We ran r2SCAN ΔSCF on r2SCAN+rVV10 geometries on a Br atom (in AlBr; bonded to Al) of the adsorbed product of the step O-H* + O-AlBr2* → (O)2AlBr* + HBr (earlier: AlBr3 monomer binds at O-H and loses Br as HBr) on OH-terminated amorphous SiO2 (4.1 OH nm⁻²) (coverage 0.69 per nm²) (remark: its lab check passed, but had no case like this; one small patch, and a learned potential made the glass; the surface is metastable, as it has a lower form; the product may have lower forms) and found that its Br 3d5/2 core ionization energy (relative to the vacuum level of the surface with no adsorbate, calibrated using one experimental peak) is 75.12 eV.

We ran HSE06 hybrid DFT on a Mn interstitial (Mn_i) in Cu2O (cuprous oxide) (space group Pn-3m) (remark: a lower state may be missing; the guest may have taken a host atom's site; this method missed its lab check) and found that its lowest stable net charge is 0.00 e.

We ran HSE06 on r2SCAN geometries on a Ga atom (neighbours O at 1.84, 1.85 and 1.89 Å; nearest metal Zn at 2.90 Å; 1.97 Å from the defect) with the most spin in its sphere at an O vacancy holding one H (charge 0; as H on metal; the missing O was bonded to 1 In, 1 Ga and 2 Zn; nearest metals Ga at 2.0 Å, Zn at 2.2 Å, In at 2.3 Å, Zn at 2.4 Å and In at 3.5 Å) in amorphous form of InGaZnO4 (remark: a learned potential made the glass; it may ionize in a larger cell; this form is never the stable one in HSE06) and found that its atomic s spin population ρs in the PAW sphere is 0.175 electrons, its p contribution to the atom's net spin in its projector augmented-wave (PAW) sphere is 0.119 electrons and its d-projected spin population within the atomic PAW sphere is 0.003 electrons.

When interstitial O next to interstitial O in cubic Y2O3 (space group Ia-3) (charge -1, spin 1/2, about C1 symmetry, nucleus: Y with 7 O at 2.22 to 2.47 Å, 2.31 Å from the atom with the most spin) is calculated with r2SCAN on HSE06 geometries (remark: this charge is never the stable one), the integrated spin magnetization in the atom's Voronoi volume is 0.009 electrons.

When an O atom (neighbours Ga at 1.90 Å (which has 5 O), Zn at 1.99 Å (5 O), In at 2.10 Å (6 O); 2.47 Å from the defect) at an O vacancy (charge 0; the missing O was bonded to 1 In and 2 Ga; nearest metals Ga at 1.5 Å, Ga at 1.7 Å, In at 2.7 Å, Ga at 3.3 Å and Zn at 3.6 Å) in amorphous In-Ga-Zn-O (In:Ga:Zn = 3:2:1) is calculated with LAK on r2SCAN geometries (remark: such values missed their lab check; a learned potential made the glass), the nuclear quadrupole coupling constant C_Q of ¹⁷O is 5.13 MHz and the EFG asymmetry parameter η is 0.07.

When RuSi (ruthenium monosilicide) (space group Pm-3m) (under a constant hydrostatic pressure of 4 GPa, in tension along [100], other stresses relaxed, stress and strain counted from the hydrostatic state) is calculated with r2SCAN meta-GGA (remark: past the first instability in r2SCAN), the volumetric strain at a tensile strain of 8.8% is 4.4 %, the volumetric strain at a tensile strain of 10% is 4.7 %, the volumetric strain at a tensile strain of 10.9% is 4.9 %, the volumetric strain at a tensile strain of 12.5% is 5.1 % and the volumetric strain at a tensile strain of 15% is 5.2 %.

When a substitutional Ta impurity at the Hf site (Ta_Hf) in HfO2 (hafnium oxide) (space group Pca21) (charge 0, spin 1/2, about C1 symmetry, nucleus: Hf with 7 O at 2.04 to 2.25 Å, 3.52 Å from the atom with the most spin) is calculated with DD-PBE0 on HSE06 geometries (remark: hardly checked against measurements for such a metal; the electron may be partly the host's own; the isotropic part lacks core polarization), the ¹⁷⁷Hf Fermi contact hyperfine interaction is 11.2 MHz and the ¹⁷⁷Hf dipolar HFC A_dip (A∥ = A_iso + 2A_dip) is -0.31 MHz.

When ZnO with dual cation substitution by Na (16.7%) and In (16.7%) in the layered-hexagonal (h-BN-type) phase, layers held planar (stress-free, one quasi-random Zn32Na8In8O48 cell) is calculated with HSE06 on r2SCAN+rVV10 geometries (remark: this method missed its lab check), the calculated VBM–CBM gap (counting any defect levels) is 1.73 eV.

When one impact of a neutral 50 eV Ne atom on clean Si(100)-p(2×2) with buckled dimers (incident along the normal, on a line that passes 1.79 Å from Si at the top and 0.84 Å from Si 1.4 Å below the top, slab at 0 K) is calculated with r2SCAN meta-GGA (remark: not checked against measurements; not converged with the k-mesh; one trajectory, not a mean), the residual energy change of the relaxed slab with the Ne and everything it emitted, at rest, versus the pristine slab and the isolated projectile is 9.73 eV.

When the etch step (*As)2(*AsCl)GaCl → the surface without it + GaCl(g) (GaCl leaving; once the site has reacted with 1 Cl2) on unpassivated GaAs(110) surface (1.35 nm² cell) is calculated with HSE06-D3(BJ)//r2SCAN+rVV10 (remark: its k-points omit Γ, so the gap may be too wide), the calculated electronic gap of the starting thin slab model, counting surface states is 2.06 eV, the slab HOMO energy vs. vacuum before the reaction step is -6.12 eV, the energy of the lowest unoccupied state of the initial slab, referenced to vacuum is -4.07 eV, the calculated thin-slab band gap including surface states after the reaction step and removal of any gaseous product is 1.78 eV, the position of the slab's highest occupied electronic level after the step and loss of any gaseous product (vacuum level set to zero) is -5.83 eV and the vacuum-aligned lowest unoccupied level of the product slab, free of gaseous products is -4.05 eV.

We ran r2SCAN with semicore states on an O atom (bonded to 3 Ga at 1.84 to 1.91 Å) in amorphous Ga-Zn mixed oxide with a molar Ga-to-Zn ratio of 5:1 (defect-free, quenched sample 8) (remark: such values missed their lab check; a learned potential made the glass) and found that its nuclear quadrupole coupling constant C_Q of ¹⁷O is 4.25 MHz.

We ran r2SCAN meta-GGA on F diffusing along the Σ7 (321) grain boundary with symmetric tilt about [-111] in face-centred cubic Rh (remark: this method missed its lab check) and found that its sum of migration energy along [-111] and any defect formation energy is 1.23 eV, its sum of migration energy along [1-45] and any defect formation energy is 1.81 eV, its activation energy difference relative to bulk diffusion, along the easiest direction is -1.23 eV and its activation enthalpy of s·δ·Dgb relative to volume diffusion, lowest-energy direction is -2.62 eV.